Calculated properties

dielectric-dependent PBE0 run on interface between amorphous Hf₀.₉Er₀.₁O₁.₉₅ and GaN (remark: a learned potential made the glass; 4f levels left out) finished: calculated forbidden gap width of the dielectric = 6.08 eV